Computed values

formula, symmetry, case, functional, result, experimental value
hexagonal tungsten(IV) sulfide (WS2), "P6_3/mmc, #194", (0001) in-plane biaxial strain of +3%, PBE+D3(BJ), calculated band gap 0.67 eV, "unstrained WS2 (P63/mmc): band gap 1.4 eV (indirect, bulk)"
hexagonal Si2TaTi, "P-6m2, #187", (010) in-plane biaxial strain of -2.4%, PBEsol, density of states within about 0.2 eV of the Fermi level 0.520 states/eV per atom; mean Fermi velocity 5.424 10⁵ m/s, -